With r²SCAN, we obtain for substitutional W on the Be site (WBe) in wurtzite beryllium oxide a W–O nearest-neighbour bond length for charge +4 of 1.79 Å, a Δr(W) from the lattice site, q = +4 of 0.25 Å, a W–O nearest-neighbour bond length for charge +3 of 1.79 Å, a Δr(W) from the lattice site, q = +3 of 0.30 Å, a W–O nearest-neighbour bond length for charge +2 of 1.88 Å and a Δr(W) from the lattice site, q = +2 of 0.26 Å.